## monoclinic GaAl5As3I3 (Cm, monoclinic)
PBEsol+D3(BJ) results
remark: doubtful: it includes the strain energy of another functional's geometry
mixing energy relative to Ga2AsI and Al2AsI in the Cm structure: -3.247 meV atom⁻¹